With MACE-MPA-0 (machine-learned potential), we obtain for Pb substituting for Sn in Sr2CaSnTe4 (P2/m) (1 in 4) a substitution energy of -0.39 eV.
With vdW-DF2, we obtain for Hf<sub>La</sub> (14-fold site) in La<sub>2</sub>Pd<sub>3</sub>NiGa<sub>2</sub> (P3m1) (on 1 of 8 sublattice sites) a density of states within about 0.4 eV of the Fermi level of 0.603 states/eV per atom.